First-principles data

YNi4ZnSn2 in #166, (11-20) facet, 6.3 Å film | HISS | work function: 4.39 eV
Sc2Rh5B2Si in P4/mbm, Sb substituting for Si, 1 in 4 | hybrid DFT (HSE06) | density of states within about 0.4 eV of the Fermi level: 0.176 states/eV per atom
ordered MgMo0.25W0.75N2 in #44 | DFT-PBEsol | volume: 9.6 Å³/atom
ordered BaSrSi0.5Ge0.5 in #115 | hybrid DFT (HSE06) | volume: 40.5 Å³/atom
Sr2FeO3F in #107 | PBEsol+DMFT | largest lasting moment of a d shell in the paramagnet: 4.644 μB | largest instantaneous moment of a d shell: 4.676 μB
L12 VPd3, Be_Pd defect, 1 in 24 | hybrid DFT (HSE06) (remark: doubtful: the cells may be in different spin or electronic states, so their differences needn't come from the stated change) | density of states within about 0.4 eV of the Fermi level: 0.339 states/eV per atom | spin polarisation near the Fermi level: 21.11 %
Cs2PaF7 in #15, (001) facet, 3.5 Å film | DFT (r2SCAN) | surface energy: 0.19 J/m2
Ga5AlP4Sb2 in Cm | AM05 (remark: doubtful: it includes the strain energy of another functional's geometry) | formation energy: -0.24 eV/atom
Zr2Ti2CrN5 in I4/mmm, (110) surface, 6.6 Å film | MACE-MPA-0 (machine-learned potential) | surface energy: 1.27 J/m2
La5TlSe2S2 in #8 | PET-MAD-S 1.6 (machine-learned potential) | bulk modulus: 77 GPa
Nb2Ir6AlSi3 in #107 | DFT (r2SCAN) | volume: 14.0 Å³/atom
GaAl2AsSb2 in #8 | DFT-PBEsol (remark: doubtful) | mean electronic relative permittivity: 13.19 | long-wavelength refractive index (mean over directions): 3.631